scalar-relativistic MP2 run on isolated neutral Ti–Sn atom pair, lowest state identified, atoms colliding head-on, vs. initial relative kinetic energy (remark: not checked against measurements) finished: distance of closest approach (at 1 eV) = 1.920 Å, distance of closest approach (at 3 eV) = 1.850 Å, distance of closest approach (at 10 eV) = 1.663 Å, distance of closest approach (at 30 eV) = 1.414 Å, distance of closest approach (at 100 eV) = 1.116 Å, distance of closest approach (at 300 eV) = 0.845 Å
a mean-field microkinetic model on RPBE//rev-vdW-DF2 (worse than guessing on published processes) run on thermal ALD of Mo3Si on Si-terminated Mo3Si(110) from Mo(CO)6, then Si3H8, doses: 10 Pa for 2 s then 100 Pa for 10 s, with 5 s purges (remark: this model missed its lab check; growth from the precursor alone may be false; the model has no sink for the precursor's carbon, so any that stays limits growth; no growth of Mo3Si; that may be false, as this functional puts deposition too far uphill) finished: net Mo growth per cycle (100 °C) = 0.00 atoms/nm², net Si growth per cycle (100 °C) = 0.00 atoms/nm², net Mo growth per cycle (200 °C) = 0.00 atoms/nm², net Si growth per cycle (200 °C) = 0.00 atoms/nm², net Mo growth per cycle (300 °C) = 0.00 atoms/nm², net Si growth per cycle (300 °C) = 0.00 atoms/nm²